DFT results

1. (100) Zn₃S₂Se surface (Imm2, #44), slab thickness = 9.6 Å: GGA-PBEsol VBM depth below vacuum 5.9 eV
2. CdHgZn2Cl8, sheet: PBE+D4+U EA 4.9 eV
3. Ga₄In₄Sb₇As (Pm, #6): PET-MAD-S 1.6 (machine-learned potential) formation enthalpy -0.2 eV atom⁻¹
4. zinc-blende SiGe (F-43m), (110) surface, 21.8 Å film, hydrogen-capped: r²SCAN+rVV10 computed energy gap 0.9 eV; vs measured: Si0.5Ge0.5 (alloy, amorphous): optical gap 1.43 eV (film, hydrogenated a-Si,Ge:H, about 50 at.% Ge, magnetron sputtered, Tauc plot)